## Sb2Si3O9 [P63/m]
r2SCAN+D4 results
calculated density: 4.15 g/cm^3
E_hull (compound itself excluded from the hull): -6 meV atom⁻¹

## Ca2Pd3Au4 [Fmmm]
r2SCAN results
magnetization M: 0.00 μB per atom